First-principles data

Q: What does vdW-DF-cx give for Pr2GeAs (Cmcm)?
A: The heat of formation is -1.21 eV/atom.

Task: estimate the r2SCAN+rVV10 result for Be$_{4}$CdTe$_{5}$ (I$\bar{4}$, no. 82).
Answer: heat of formation -0.45 eV/atom

Task: estimate the r2SCAN+U result for CoGeNa$_{2}$O$_{4}$ (Pc, no. 7).
Answer: heat of formation -1.84 eV/atom

Q: What does r2SCAN+rVV10 give for Bi$_{4}$LiNb$_{3}$O$_{14}$ (C2/c, no. 15)?
A: The heat of formation is -2.25 eV/atom.

Q: What does r2SCAN+rVV10 give for Tb3Sb2Te (C2/c)?
A: The heat of formation is -1.52 eV/atom.

Q: What does DFT-r2SCAN give for InORb (C2/m, no. 12)?
A: The heat of formation is -1.23 eV/atom.

Q: What does DFT-r2SCAN give for Cu8In (P-31m)?
A: The heat of formation is 0.03 eV/atom.

Q: What does DFT-PBEsol give for AlPtSc (P$\bar{6}$2m, no. 189)?
A: The heat of formation is -1.12 eV/atom.

Task: estimate the r2SCAN+U result for MoO$_{6}$Sc$_{3}$ (R$\bar{3}$, no. 148).
Answer: heat of formation -3.42 eV/atom

Q: What does r2SCAN+rVV10 give for BiLaSb (P4/nmm, no. 129)?
A: The heat of formation is -0.90 eV/atom.

Task: estimate the r2SCAN+rVV10 result for Al$_{2}$Co$_{3}$Fe (P$\bar{3}$m1, no. 164).
Answer: heat of formation -0.41 eV/atom

Task: estimate the DFT-r2SCAN result for Ag$_{2}$BeSnTe$_{4}$ (I$\bar{4}$2m, no. 121).
Answer: heat of formation -0.20 eV/atom